DFT results

bare Cu(111), ordered monolayer of the carboxylic acid C13H23F3O2 (R-COOH → RCOO* + ½ H2, R = 12,12,12-trifluorododecyl), 3.04 molecules per nm², 1 per cell | BEEF-vdW on rev-vdW-DF2 geometries (remark: not checked against measurements) | reaction energy per molecule (from the uncoated surface and the gas, negative if favourable): -1.21 eV | work function of the uncoated surface: 4.98 eV
(110) face of bare tungsten, ordered monolayer of the alkyne C6H10 (R-C≡CH → RCC* + ½ H2, R = butyl), areal density 4.04 nm⁻², 2-molecule supercell | r2SCAN+rVV10 on rev-vdW-DF2 geometries (remark: not checked against measurements) | reaction energy per molecule (from the uncoated surface and the gas, negative if favourable): -4.29 eV | work function of the uncoated surface: 5.02 eV
clean α-Al$_2$O$_3$(0001) surface, ordered monolayer of the phosphonic acid C2H7O3P (R-PO(OH)2 → RPO3H* + H*, R = ethyl, H* on a surface anion), areal density 3.41 nm⁻², 2-molecule supercell | rev-vdW-DF2 (remark: not checked against measurements; protons moved, so the layer isn't quite the equation's product; includes a rearrangement of the surface) | reaction energy per molecule (from the uncoated surface and the gas, negative if favourable): -3.77 eV | reaction energy per area (from the uncoated surface and the gas, negative if favourable): -12.9 eV/nm²
bare m-WO$_3$(001) surface, ordered monolayer of the carboxylic acid C3H6O2 (R-COOH → RCOO* + H*, R = ethyl, H* on a surface anion), areal density 1.84 nm⁻², 1-molecule supercell | BEEF-vdW on rev-vdW-DF2 geometries (remark: not checked against measurements; protons moved, so the layer isn't quite the equation's product) | reaction energy per molecule (from the uncoated surface and the gas, negative if favourable): -0.98 eV
pristine TiN(100), ordered monolayer of the thiol C10H5F17S (R-SH → RS* + ½ H2, R = 1H,1H,2H,2H-perfluorodecyl), areal density 2.8 nm⁻², 1-molecule supercell | rev-vdW-DF2 (remark: not checked against measurements) | reaction energy per molecule (from the uncoated surface and the gas, negative if favourable): -1.87 eV | reaction energy per area (from the uncoated surface and the gas, negative if favourable): -5.2 eV/nm² | work function of the uncoated surface: 3.20 eV
bare Mo(110), ordered monolayer of the amine C18H39N (R-NH2 → RNH2*, R = octadecyl), 3.58 molecules per nm², 1 per cell | BEEF-vdW on rev-vdW-DF2 geometries (remark: not checked against measurements) | reaction energy per molecule (from the uncoated surface and the gas, negative if favourable): -1.97 eV | work function of the uncoated surface: 4.79 eV
bare m-HfO$_2$(001) surface, ordered monolayer of the amine C6H7N (R-NH2 → RNH2*, R = phenyl), areal density 3.79 nm⁻², 2-molecule supercell | BEEF-vdW on rev-vdW-DF2 geometries (remark: not checked against measurements) | reaction energy per molecule (from the uncoated surface and the gas, negative if favourable): -1.25 eV
(0001) face of bare cobalt, ordered monolayer of the carboxylic acid C3H6O2 (R-COOH → RCOO* + ½ H2, R = ethyl), areal density 5.44 nm⁻², 2-molecule supercell | rev-vdW-DF2 (remark: not checked against measurements) | reaction energy per molecule (from the uncoated surface and the gas, negative if favourable): -1.09 eV | reaction energy per area (from the uncoated surface and the gas, negative if favourable): -5.9 eV/nm² | work function of the uncoated surface: 5.23 eV
clean (101) facet of anatase-phase TiO$_2$, ordered monolayer of the phosphonic acid C18H39O3P (R-PO(OH)2 → RPO3H* + H*, R = octadecyl, H* on a surface anion), areal density 3.45 nm⁻², 2-molecule supercell | r2SCAN+rVV10 on rev-vdW-DF2 geometries (remark: not checked against measurements) | reaction energy per molecule (from the uncoated surface and the gas, negative if favourable): -3.81 eV
bare Cu2O(111), ordered monolayer of the phosphonic acid C7H9O3P (R-PO(OH)2 → RPO3H* + H*, R = benzyl, H* on a surface anion), 4.84 molecules per nm², 3 per cell | optB88-vdW on rev-vdW-DF2 geometries (remark: not checked against measurements; a non-stoichiometric surface may be more stable; not every molecule is bonded to the surface; protons moved, so the layer isn't quite the equation's product; includes a rearrangement of the surface) | reaction energy per molecule (from the uncoated surface and the gas, negative if favourable): -2.49 eV
α-quartz SiO$_2$(0001) with a surface concentration of geminal silanols of 9.7 × 10¹⁴ cm⁻², ordered monolayer of the silanetriol C12H28O3Si (O-H* + R-Si(OH)3 → O-Si(OH)2R* + H2O, R = dodecyl), areal density 3.25 nm⁻², 2-molecule supercell | BEEF-vdW on rev-vdW-DF2 geometries (remark: not checked against measurements; the silanes aren't cross-linked) | reaction energy per molecule (from the uncoated surface and the gas, negative if favourable): -0.82 eV
(0001) face of bare ruthenium, ordered monolayer of the thiol C10H5F17S (R-SH → RS* + ½ H2, R = 1H,1H,2H,2H-perfluorodecyl), areal density 2.65 nm⁻², 1-molecule supercell | r2SCAN+rVV10 on rev-vdW-DF2 geometries (remark: not checked against measurements) | reaction energy per molecule (from the uncoated surface and the gas, negative if favourable): -3.19 eV | work function of the uncoated surface: 5.18 eV